Computed values

## MgRhGe₂ in Cmcm
the RPA on a reaction (on r2SCAN's orbitals) results
energy to release solid magnesium in the random phase approximation: 0.52 eV per Mg atom

## Mg4Rh7P6 in Im-3m
the RPA on a reaction (on r2SCAN's orbitals) results
energy to release solid magnesium in the random phase approximation: 1.13 eV per Mg atom

## MgRh2Sn in Fm-3m
the RPA on a reaction (on r2SCAN's orbitals) results
energy to release solid magnesium in the random phase approximation: 1.48 eV per Mg atom